First-principles data

According to r2SCAN meta-GGA, Bi₃SbSe₃Te₃ (Cm) (+1% (001) biaxial strain) has an E_strain of 0.807 meV/atom and an average in-plane stress (σ_xx + σ_yy)/2 (tensile > 0) of 0.413 GPa.
According to DFT (PBEsol), ZrHfSe₄ (I-4m2) (ε_[001] = +3%, uniaxial) has an E_strain of 2.497 meV/atom and a longitudinal stress in uniaxial tension (+) or compression (−) of 1.053 GPa.
At the DFT (PBE) level, AlIn₅As₆ (Cm) (ε_[100] = +1.5%, uniaxial) shows an E_strain of 1.528 meV/atom and a longitudinal stress in uniaxial tension (+) or compression (−) of 1.143 GPa.
According to GFN1-xTB (tight binding), titanium dioxide (P3₁21) (ε_[11-20] = +0.5%, uniaxial) has an E_strain of 0.062 meV/atom and a longitudinal stress in uniaxial tension (+) or compression (−) of 0.219 GPa.
At the EAM (force field) level, 2H-silver (-1.5% (0001) biaxial strain) shows an E_strain of 5.047 meV/atom and an average in-plane stress (σ_xx + σ_yy)/2 (tensile > 0) of -3.281 GPa.
According to r2SCAN meta-GGA, Sc3AlN4 (Cmmm) (+2% uniaxial strain along [001], other dimensions held) has an E_strain of 5.897 meV/atom and a longitudinal stress in uniaxial tension (+) or compression (−) of 8.687 GPa.
According to DFT (PBEsol), AlGaIn₄N₆ (Cm) (uniaxial strain ∥ [001]: +2%, transverse dimensions constant) has an E_strain of 4.016 meV/atom and a longitudinal stress in uniaxial tension (+) or compression (−) of 4.699 GPa.
According to DFT (PBE), Si2CGe (P-4m2) (-1% uniaxial strain along [100]) (remark: doubtful) has an E_strain of -1.045 meV/atom.